DFT results

clean TiN(100) surface, reaction ZrCp(NMe2)3 → C11H22N3Zr* + H* (by C-H scission, with the H going to the surface's N; ZrCp(NMe2)3 = (cyclopentadienyl)tris(dimethylamido)zirconium), 1.16 nm² cell
functional: r²SCAN+rVV10
remark: crowded by its periodic images
H–N separation at the saddle point for the bond that forms: 1.18 Å
C–H separation at the saddle point for the bond that breaks: 1.47 Å
lower bound on ν_imag of the transition state: 712 cm⁻¹

Si(100)-(2×1), with one H on each dimer atom, carrying the product of Si-H* + Mo(NMe2)4 → Si-Mo(NMe2)3* + HNMe2, reaction Mo(NMe2)3* + H2 → MoH(NMe2)2* + HNMe2, 1.18 nm² cell
functional: r²SCAN+rVV10
remark: the precursor's own reaction is doubtful
H–N separation at the saddle point for the bond that forms: 1.26 Å
Mo–H separation at the saddle point for the bond that forms: 1.92 Å
transition-state distance of the cleaved H-H bond: 1.10 Å
Mo–N separation at the saddle point for the bond that breaks: 2.06 Å
lower bound on ν_imag of the transition state: 1174 cm⁻¹
ZPE correction to the transition-state energy, relative to the separated reactants: 0.11 eV

clean c-TaN(100), distorted, reaction Ru(EtCp)2 → C14H17Ru* + H* (by C-H scission, with the H going to the surface's N; Ru(EtCp)2 = bis(ethylcyclopentadienyl)ruthenium), 1.54 nm² cell
functional: r²SCAN+rVV10
remark: a structure isn't fully relaxed; the ideal slab's distortion is peculiar to this cell
H–N separation at the saddle point for the bond that forms: 1.32 Å
C–H separation at the saddle point for the bond that breaks: 1.42 Å
lower bound on ν_imag of the transition state: 1379 cm⁻¹

amorphous HfO2 with 6.7 OH/nm², reaction C6H5FN* + H* → FC6H4NH2 at a full inhibitor layer of FC6H4NH2 (bound by FC6H4NH2 + OH* → C6H5NF* + H2O; 3.3 per nm²), 1.19 nm² cell
functional: r²SCAN+rVV10
remark: one patch of a glass that a learned potential made
H–N separation at the saddle point for the bond that forms: 1.36 Å
O–H separation at the saddle point for the bond that breaks: 1.24 Å
lower bound on ν_imag of the transition state: 1264 cm⁻¹